cubic GaSb, substitutional W impurity at the Ga site (W_Ga) by DD-RSH-CAM → d_min(W–Sb), q = +1 2.65 Å, Δr(W) from the lattice site, q = +1 0.12 Å, d_min(W–Sb), q = 0 2.65 Å, Δr(W) from the lattice site, q = 0 0.07 Å, d_min(W–Sb), q = -1 2.58 Å, Δr(W) from the lattice site, q = -1 0.01 Å